[r2SCAN+U] Ni2CoSbO6 [P1]: elastic stiffness C44 = 79.7 GPa, elastic stiffness C55 = 84.9 GPa, elastic stiffness C66 = 89.3 GPa, elastic stiffness C14 = 1.5 GPa, elastic stiffness C15 = -4.0 GPa, elastic stiffness C16 = 1.7 GPa
[r²SCAN] Hf4Cr2In5 [P2/m]: Hf 5d PDOS at E_F (states/eV/Hf atom) = 0.48, Cr 3d PDOS at E_F (states/eV/Cr atom) = 0.40, In 5s PDOS at E_F (states/eV/In atom) = 0.016, In 5p PDOS at E_F (states/eV/In atom) = 0.17